Computed values

compound & system & functional & remark & O K-edge σ_abs at peak 1 of 2 [Mb] & O K-edge absorption cross section at the 2nd of 2 peaks [Mb] \\
\hline
InGaZnO4 in a low-density amorphous state at 4.75 g/cm³ & O atom (neighbours Ga at 1.87 Å (which has 4 O), Ga at 1.88 Å (4 O), Zn at 1.91 Å (4 O)), defect-free, melt-quenched sample 5, broadened by 1 eV, energy scale aligned to the experimental peak of ZnO & r2SCAN with half a core hole & not checked against measurements; a learned potential made the glass & 1.41 & 1.26 \\